{"compound": "orthorhombic V4HfO6", "space_group": "No. 62", "method": "r2SCAN+U", "density [g/cm³]": 6.57, "energy above competing phases [meV/atom]": 36}
{"compound": "orthorhombic TaHfN3", "space_group": "No. 73", "method": "r2SCAN", "density [g/cm³]": 11.00, "energy above competing phases [meV/atom]": -24, "cohesive energy [eV/atom]": 7.31}
{"compound": "L12-ordered IrMn3", "method": "r2SCAN", "density [g/cm³]": 10.66, "energy above competing phases [meV/atom]": -57, "cohesive energy [eV/atom]": 4.57, "states at Fermi level [per eV per atom]": 0.37, "measured": "density = 11070 kg/m³ (L12 (AuCu3 type))"}
{"compound": "hexagonal FeP3N6", "space_group": "No. 186", "method": "r2SCAN+rVV10", "density [g/cm³]": 2.65, "energy above competing phases [meV/atom]": 25, "cohesive energy [eV/atom]": 4.82}
{"compound": "orthorhombic Ge2TeS6", "space_group": "No. 20", "method": "r2SCAN+rVV10", "density [g/cm³]": 3.08, "energy above competing phases [meV/atom]": 76, "cohesive energy [eV/atom]": 3.42}
{"compound": "RbU2O6", "space_group": "P4mm", "method": "r2SCAN", "density [g/cm³]": 7.11, "energy above competing phases [meV/atom]": 45, "cohesive energy [eV/atom]": 6.39}
{"compound": "ZnPtS2", "space_group": "R-3", "method": "r2SCAN+rVV10", "density [g/cm³]": 7.48, "energy above competing phases [meV/atom]": 307, "cohesive energy [eV/atom]": 3.93}
{"compound": "trigonal SbSI (antimony sulfoiodide)", "space_group": "No. 156", "method": "optB86b-vdW", "density [g/cm³]": 5.04, "energy above competing phases [meV/atom]": 67, "measured": "SbSI (Pnma): density = 5.33 g/cm³ (308 K, X-ray)"}